Computed values

Q: What does HSE06 on r2SCAN+rVV10 geometries give for 2H-phase MoSe2 (P63/mmc) with 4.17% Os-for-Mo substitution (dopant concentration 6.7×10²⁰ cm⁻³) (bulk layered crystal, periodic neutral dopants, undoped r2SCAN+rVV10 lattice, site symmetry mm2, no SOC) (remark: not checked against measurements; another form is close in energy, and other methods may prefer it)?
A: The change in VBM energy due to doping, with the host atom cores as reference is -0.080 eV, the unfolded weight at the valence band edge E_v is 86 %, the Os share of the VB edge is 4.6 %, the doping-induced conduction band edge shift (aligned at the host cores) is -0.053 eV, the CBM spectral weight is 80 % and the osmium character of the conduction band edge is 7.4 %.

Q: What does PBEsol give for Nb_2 on hydroxylated monoclinic HfO2(-111), terminal OH density 2.3 nm⁻², bridging OH density 2.3 nm⁻² (most stable structure located, not reacted with the substrate) (remark: the same calculation in r2SCAN+rVV10 missed its lab check; rests on an intact structure that is metastable against reacting with the surface)?
A: The cluster binding energy per atom vs. separated adatoms on the surface (positive = bound) is 1.42 eV, the energy cost of splitting off one atom as an isolated adatom is 2.83 eV and the E_form per atom (vs. bulk metal) is 3.17 eV.

Task: estimate the LDA on r2SCAN+rVV10 geometries result for an unsupported (110) slab of rutile TiO2 (space group P42/mnm) containing 6 cation layers (2×1 cell, bare, doped with 1 N for O and 1 F for O per 38 Å² cell, dopants in the outermost cation layer) (remark: the same calculation in r2SCAN+rVV10 missed its lab check).
Answer: E_seg relative to the film center (negative favors segregation) -0.412 eV per N

Task: estimate the r2SCAN result for titanium segregated at the Cu(111)∥Mo(110) coincidence interface (one solute per 1.11 nm² of interface, lattice-matched at 10:8 surface cells with a 5.3° twist, mismatch strain of 0.3% and -1.7% taken up by Mo) (remark: this method missed its lab check; an idealized interface, with no sites tried inside the Mo; the conductor would break within itself first).
Answer: Rice-Wang strengthening energy per solute atom (positive = strengthening, negative = embrittling), solute remaining on the Mo surface 0.56 eV and Δ(2γ_int), solute on the Mo fracture surface 0.08 J/m^2

Q: What does r2SCAN give for a Ga atom (bonded to 4 O; 3.66 Å from the defect) at an O vacancy holding one H (charge -1; as H on metal; the missing O was bonded to 2 In and 2 Ga; nearest metals Ga at 1.6 Å, In at 2.1 Å, Ga at 2.2 Å, In at 2.8 Å and Zn at 3.4 Å) in amorphous In-Ga-Zn oxide (In:Ga:Zn = 3:2:1) (remark: not checked against measurements; a learned potential made the glass; it may ionize in a larger cell; metals trap two of the electrons, and in HSE06 such forms are almost never as stable as charge +1; without the cell's charged background, about 0.2 eV higher per unit of positive charge; with the core hole its sign may differ)?
A: The initial-state contribution to the Ga 1s binding energy shift from the average over Ga atoms in the defect-free film is -0.01 eV and the Ga 1s binding energy shift without final-state effects, relative to the same atom in the absence of the defect is 0.07 eV.

Task: estimate the r2SCAN result for Ni-segregated Ru(0001)/3C-SiC(111) coincidence interface, Si-terminated (solute at the most compressed of the Ru sites, 0.76 nm² of interface per solute, matching 4:3 surface unit cells, rotated 30°, SiC at 1.4% and 1.4% strain) (remark: not checked against measurements; an idealized interface, with no sites tried inside the SiC).
Answer: impurity segregation energy with respect to the substitutional position in bulk Ru (negative = attractive) -0.11 eV

Task: estimate the DD-PBE0 on HSE06 geometries result for the fluorine–titanium complex (F_O–Ti_Hf) in hafnon (HfSiO4) (charge 0, spin 1/2, about Cs symmetry, nucleus: Ti with 7 O at 2.01 to 2.33 Å, part of the defect and with the most spin) (remark: not checked against measurements; the sign means little, as η is near 1).
Answer: nuclear quadrupole coupling constant C_Q of ⁴⁷Ti -38.7 MHz

Task: estimate the rev-vdW-DF2 result for the surface dissociation step CHNH2* + * → CHNH* + H* on Al/Ru-terminated RuAl(110).
Answer: N-H separation at the saddle point for the dissociating bond 1.39 Å, ν‡ (magnitude of the imaginary frequency, fixed slab) 1437 1/cm, q_Bader(ads) at the TS -0.66 e and ΔE_ZPE‡ for the forward reaction -0.20 eV